Computed values

Cu(111) (clean surface), reacted InI3 (split into In (on Cu) and 3 × I (on Cu)), at a coverage of 1.14/nm² | r2SCAN on r2SCAN+rVV10 geometries (remark: other products may be lower) | work function with the adsorbate present: 4.47 eV
bare W(110), intact adsorbed PH3, coverage 0.88 per nm² | r2SCAN on r2SCAN+rVV10 geometries (remark: at best metastable, as a reacted form is lower) | work function with the adsorbate present: 4.38 eV
O(2×2)/Ru(0001) surface with hcp-site O at 1/4 ML coverage, intact adsorbed WOCl4, at a coverage of 0.99/nm² | r2SCAN on r2SCAN+rVV10 geometries (remark: at best metastable, as a reacted form is lower) | work function with the adsorbate present: 5.86 eV
clean TiN(100) slab, adsorbed product of the step WF6 → WF5* + F*, at a coverage of 0.86/nm² | r2SCAN on r2SCAN+rVV10 geometries (remark: the program warned about the relaxation's electronic state; the product may have lower forms) | work function with the adsorbate present: 4.83 eV